1. Al2Se3 (P3m1), atomically thin sheet, 1 layer: r2SCAN+rVV10 (remark: doubtful) ionization energy 6.86 eV
2. TiMnIrGe (F-43m), (110) surface, 4.2 Å film: PBEsol+SOC (remark: doubtful) net magnetic moment μ 0.43 Bohr magnetons per atom
3. HgCaO2 (P63/mmc), (11-20) surface, 8.9 Å film: LDA ionization energy 4.97 eV
4. AlAuNiHf (P-3m1), (10-10) surface, 11.0 Å film: WC (remark: doubtful: it includes the strain energy of another functional's geometry) surface formation energy 2.48 J/m2
5. Ga5Al3P2Sb6 (Pm): r²SCAN average nearest-neighbor distance around Ga (CN = 4) 2.586 angstrom, average nearest-neighbor distance around Al (CN = 4) 2.609 angstrom
6. SnGa4Sb2Se (I-42m), point defect As_Sb, 1 in 10: HSE06 unit cell dimension a 6.042 angstrom, cell parameter along the c axis 12.13 angstrom, mean dopant–neighbour distance over the 4 closest atoms 2.494 angstrom, volume change per atom -1.149 %
7. IrTiSc (Pnma): MACE-MPA-0 (machine-learned potential) cell volume per atom 18.2 A^3/atom
8. ordered GeS0.5Se1.5 (P-1): LDA density of states within about 0.4 eV of the Fermi energy 0.426 states/eV per atom
9. NbTi2Zr2N5 (R3m), neutral point defect Zr_Nb, 40-atom cell: r²SCAN (remark: doubtful: the cells may differ in a second way, such as a distortion that only some of them made, so their differences needn't come from the stated change) density of states within about 0.4 eV of the Fermi energy 0.366 states/eV per atom
10. D023 Al3Zr (I4/mmm), (100) surface, 8.0 Å film: PBEsol surface formation energy 1.87 J/m2
11. VK3O4 (I-42m), (100) surface, 11.1 Å film: PBEsol ionization energy 4.64 eV
12. SrGeF (R-3m), (11-20) surface, 8.1 Å film: PBEsol surface formation energy 0.67 J/m2
13. CrScO3 (Pnma), neutral point defect V_Cr, 40-atom cell: HSE06 (remark: not the ground state) calculated electronic gap between occupied and empty levels 1.265 eV, total spin magnetic moment of the cell 18 μB, largest atomic spin magnetic moment 2.592 μB
14. Cu4NaS4 (P-3m1), point defect Cl_S (next to 3 Cu and 1 S), 6.25% Cl: PBEsol density of states within about 0.4 eV of the Fermi energy 0.359 states/eV per atom
15. ZnS (P3m1), point defect Ge_Zn (site 1 of 8), 1 in 24: HISS calculated maximum bandgap in the neighbourhood of the Fermi energy 2.633 eV, calculated electronic gap between occupied and empty levels 2.633 eV [observed: undoped ZnS (phase not stated): band gap = 3.68 eV (bulk, approximate value)]
16. Mo2TiSi2C5 (P3m1), point defect In_Si (site 1 of 2), 1 in 8: r2SCAN+D3(BJ)-ATM density of states within about 0.4 eV of the Fermi energy 0.446 states/eV per atom
17. BaAgSi, (11-20) film, about 11 Å thick (on the ordered crystal's own axes), with Cu for the outermost Ag: vdW-DF3-opt1 density of states within about 0.2 eV of the Fermi energy 0.806 states/eV per atom
18. TaP (I41md), (100) surface, 8.3 Å film: PET-OMAD-S (machine-learned potential) surface formation energy 2.96 J/m2
19. Ni4Ti3 (R-3), point defect Lu_Ti, 1 in 12: r²SCAN unit cell dimension a 11.27 angstrom, cell parameter along the c axis 5.035 angstrom, mean dopant–neighbour distance over the 10 closest atoms 2.754 angstrom, volume change per atom 2.298 %
20. MgI2 (P3m1), atomically thin sheet, 2 layers: GAM electron affinity (EA) 2.68 eV
21. ordered Ge0.125Si0.875 (R-3m), point defect As_Ge, under +0.8% of biaxial strain in the (0001) plane ({111} on the underlying cubic axes), 25% As: AM05 density of states within about 0.4 eV of the Fermi energy 0.446 states/eV per atom
22. ordered Sn0.25Ge0.6875Si0.0625 (P3m1), neutral point defect V_Ge (site 6 of 11), 48-atom cell, from the pure elements: HSE06 (remark: doubtful: it includes the strain energy of another functional's geometry) defect formation energy 2.96 eV
23. In6ZnGeN8 (Pm), point defect Al_In (site 6 of 6), 1 in 12: PET-OMat-S (machine-learned potential) substitution energy E_sub -2.71 eV
24. ZrScMg (P4/nmm), (100) surface, 8.0 Å film: TASK WF 2.80 eV